First-principles data

According to r2SCAN, the (110) face of half-Heusler MnIrSb [F-43m] (top layer MnIrSb, then MnIrSb) has an electron work function of 4.49 eV.
At the r2SCAN level, the (210) face of ullmannite-type IrSbSe [P2_13] (top layer Sb, then Ir) shows a directionally averaged tensile surface stress of 0.7 N/m.
According to r2SCAN, the (101) face of UAsP [P4/nmm] (top layer P, then As) has a surface energy γ of 1.14 J/m2.
According to HSE06, titanium on the hafnium site paired with a missing hafnium atom in HfSiO4 [I4_1/amd] (remark: the host may rearrange around Ti_Hf–v_Hf(+1)) has a magnetic moment (q = +1) of 1 μB.
At the DD-RSH-CAM level, a missing nitrogen atom in ZnCN2 [I-42d] (remark: further charges may be stable) shows a (+/-) thermodynamic transition level above the valence band edge of 4.35 eV, a (+/-) thermodynamic transition level below the conduction band edge of 1.95 eV, a (-/2-) thermodynamic transition level above the valence band edge of 6.14 eV and a (-/2-) thermodynamic transition level below the conduction band edge of 0.16 eV.
At the HSE06 level, a missing carbon atom in β-ZnC2O4 shows a (+/0) thermodynamic transition level above the valence band edge of 1.25 eV, a donor ionization energy (+/0) of 3.93 eV, an acceptor ionization energy (0/-) of 3.05 eV, a (0/-) thermodynamic transition level below the conduction band edge of 2.13 eV, a (-/2-) thermodynamic transition level above the valence band edge of 3.12 eV and a (-/2-) thermodynamic transition level below the conduction band edge of 2.06 eV.
According to HSE06, tin on the indium site paired with a missing indium atom in InGaZnO4 [P2/m] (atomically ordered alloy) (remark: Sn_In–v_In(+2) can rearrange into a lower defect; the host may rearrange around Sn_In–v_In(+2); a lower state of Sn_In–v_In(+2) may be missing; shallow levels aren't counted) has a most positive stable net charge of 2 e.
At the r2SCAN with HSE06 band edges level, interstitial H in α-PbO2-type GeO2 [Pbcn] (in the growth that favours it most) shows a defect formation energy ΔHD,q (q = +1, EF = EV) of -2.09 eV and a defect formation energy ΔHD,q (q = 0, EF = EV) of 1.87 eV.
At the r2SCAN level, the (101) surface of LaMnSiN [P4/nmm] (ending in La over Mn) shows an outward relaxation of surface La atoms relative to the slab center of -0.19 Å.
At the r2SCAN level, diffusion of oxygen-site carbon via oxygen vacancies in HfO2 [Pca2_1] (polar orthorhombic, q = 0) shows an Em along [0 0 1] of 1.52 eV, a highest transition state energy for dopant hopping of 1.46 eV, a (0 1 0) in-plane migration barrier (upper bound) of 1.90 eV and an Em (3D, upper bound) of 2.04 eV.
According to r2SCAN with HSE06 band edges, a missing oxygen atom in Tm4O4(BO3)Cl [P2_1/c] (Wyckoff 4e, x = 0.08, y = 0.62, z = 0.59) (remark: further charges may be stable; 4f levels left out) has a (2+/+) thermodynamic transition level above the valence band edge of 3.99 eV, a (2+/+) thermodynamic transition level below the conduction band edge of 2.55 eV, a (+/0) thermodynamic transition level above the valence band edge of 4.54 eV, a donor ionization energy (+/0) of 1.99 eV, an acceptor ionization energy (0/-) of 5.77 eV and a (0/-) thermodynamic transition level below the conduction band edge of 0.76 eV.
According to HSE06, the (011) face of BaTeO3 [P2_1/m] (top layer Te, then O, from the bulk band edges) has a CBM depth below vacuum of 2.01 eV.
According to r2SCAN, the (101) face of MgBeS2 [I-42d] (top layer a half layer of S, then Mg) has an outward relaxation of surface S atoms relative to the slab center of 0.16 Å.
At the r2SCAN level, the (11-1) face of NdNbO4 [C2/c] (top layer O, then Nd, from the bulk band edges) (remark: 4f levels left out) shows a CBM depth below vacuum of 1.38 eV.
At the HSE06 level, YO(NO3) [Pcca] shows a computed energy band gap of an isolated layer of 4.76 eV.
At the r2SCAN level, the (001) face of SrMgSn [Pnma] (top layer Sr, then Sn) shows an outward relaxation of surface Sr atoms relative to the slab center of -0.01 Å.
According to r2SCAN with HSE06 band edges, a missing indium atom in calcite-type InBO3 (remark: further charges may be stable) has a (2-/3-) thermodynamic transition level above the valence band edge of 2.68 eV and a (2-/3-) thermodynamic transition level below the conduction band edge of 2.02 eV.
According to r2SCAN with HSE06 band edges, Sr on Rb's site in hexagonal RbMgF3 [P63/mmc] (site 2b at 0 0 0.25, in the growth that favours it most) (remark: further charges may be stable) has a defect formation energy ΔHD,q (q = +1, EF = EV) of -6.69 eV.
At the r2SCAN with HSE06 band edges level, a missing bismuth atom in BiSnSbO6 [P-31c] (at the defect's most favorable μ limit) shows a defect formation energy ΔHD,q (q = +1, EF = EV) of 6.54 eV, a defect formation energy ΔHD,q (q = -2, EF = EV) of 7.38 eV and a defect formation energy ΔHD,q (q = -3, EF = EV) of 8.14 eV.
According to HSE06, the (010) face of VOF3 [P2_1/c] (top layer O, then F and F, from the bulk band edges) has a CBM depth below vacuum of 5.76 eV.
According to r2SCAN with HSE06 band edges, fluorine on the selenium site in RhPSe [P2_13] (remark: further charges may be stable) has a luminescence band width at room temperature for capture of a hole by the defect with charge 0 of 0.38 eV.
According to HSE06, tin on the selenium site in 2H-WSe2 has a ZPL (e⁻ capture at q = 0) of 0.86 eV, a structural relaxation energy after a defect of charge 0 captures an electron of 0.13 eV, a mean energy of the phonons coupled to electron capture by a center of charge 0 of 16 meV, a lower bound on the Huang–Rhys factor S for electron capture in charge state 0 of 8.4, a classical electron capture barrier ΔEb (initial charge 0) of 0.98 eV and a peak photon energy emitted if electron capture by the 0 charge state is radiative of 0.73 eV.
At the PBE0 level, beryllium on the gallium site paired with a missing gallium atom in beta-Ga2O3 (remark: Be_Ga–v_Ga(-4) may not be converged; Be_Ga–v_Ga can rearrange into a lower defect) shows a (3-/4-) thermodynamic transition level above the valence band edge of 2.94 eV.
According to r2SCAN, the (0001) face of AlB2-type CrB2 [P6/mmm] (top layer Cr, then 2 B and, on the other side, top layer 2 B, then Cr) has a γ_avg of 2.87 J/m2 and a mean surface stress (fxx + fyy)/2 (tension positive) of 1.2 N/m.